- a-La2Si2O7, reaction La-O + H2S → La-SH + H-O of one molecule with one La-O bond, attack at the La of one LaO6 unit, on a typical 2.43 Å bond whose leaving O is linked to 1 Si and 2 La at 116° and 136° to it: r2SCAN+rVV10 (remark: this method missed its lab check on reaction energies; a learned potential made the glass; other bonds change too; the search is unsure in glasses with a metal; the attacked bond doesn't fully break) G(products) − G(reactants) at 25 °C with each gas at 1 bar 1.83 eV, G(products) − G(reactants) at 400 °C with each gas at 1 bar 2.48 eV, G(products) − G(reactants) at 900 °C with each gas at 1 bar 3.29 eV